Calculated properties

| Crystal | Space group | Functional | Result |
|---|---|---|---|
| ZnF6 | #2 | r2SCAN+rVV10 shifted to the HSE06 gap | calculated onset above band gap 0.09 eV; onset of direct absorption at 10 per μm 4.32 eV; direct absorption at 589 nm 0.00 per μm; efficiency of an ideal solar cell 0.5 μm thick by direct absorption 0.3 % |
| CaRhCuSi2 | #119 | r²SCAN | resistivity times mean free path along worst axis 12.2 ×10⁻¹⁶ Ω m² |